a-InGaZnO4 (low density, 5.24 g/cc), O vacancy (charge +1; the missing O was bonded to 1 In and 3 Zn; nearest metals In at 1.9 Å, Zn at 2.3 Å, Zn at 2.3 Å, Zn at 2.5 Å and Ga at 3.8 Å) by DFT-r2SCAN (remark: not checked against measurements; a learned potential made the glass; this form is never the stable one in HSE06) → standard deviation of the whole ESR pattern from In, Ga and H hyperfine splittings 320.9 mT, standard deviation of the whole ESR pattern from In, Ga and H hyperfine splittings (without the nucleus that adds most) 10.3 mT, participation ratio of the spin (as a share of a cell of about 170 atoms) 0.044